With DFT-r2SCAN, we obtain for an In atom (bonded to 6 O; 3.89 Å from the defect) at an O vacancy holding one H (charge -1; as H on metal; the missing O was bonded to 2 In and 2 Zn; nearest metals Zn at 1.8 Å, In at 1.8 Å, Zn at 2.3 Å, In at 2.3 Å and Zn at 3.3 Å) in a-InZnO (In:Zn = 2:1) (remark: such values missed their lab check, which had only other elements; a learned potential made the glass; the structure isn't a minimum in HSE06; it may ionize in a larger cell; metals trap two of the electrons, and in HSE06 such forms are almost never as stable as charge +1) a ¹¹⁵In quadrupolar coupling constant C_Q of -157 MHz and a quadrupolar asymmetry of 0.73.